Simulation summary

CsHg2 (Imma)
functional: r²SCAN
ħω_p (r²SCAN): 2.72 eV
ρ_ph(77 K) from Ziman's formula with r2SCAN: 20.66 uOhm cm
r2SCAN relative temperature coefficient of the electron-phonon resistivity, d(ln ρ)/dT, at 300 K: 0.34 % per K
Drude momentum relaxation time at T = 300 K calculated with r²SCAN: 7.9 fs
electrical resistivity anisotropy ratio (max/min): 1.48
phonon-limited resistivity along the most conductive direction at 300 K: 71.02 uOhm cm

Sn2SiS4 (C2/c)
functional: r2SCAN+rVV10
conduction-band effective mass: 0.57 m_e

Sr2Pd (Pa-3)
functional: r²SCAN
volume: 36.0 Å³/atom

In2O (P-3m1)
functional: HSE06+D3
ρ_calc: 7.46 g/cm^3
decomposition energy ΔE_d (compound minus competing phases): 351 meV/atom
measured: In2O (phase not stated): density 6.99 g/cm³